Calculated properties

## PtAg$_{2}$Cl$_{6}$ (Fm$\bar{3}$m)
r2SCAN+rVV10 results
atomic volume: 22 Å3/atom

## hexagonal CsNbBr<sub>3</sub> (P6<sub>3</sub>/mmc, no. 194)
PBE results
largest atomic magnetic moment: 1.38 Bohr magnetons
spontaneous magnetization: 0.00 T
min(E<sub>non</sub>-FM) − E<sub>FM</sub>: -163 meV per magnetic atom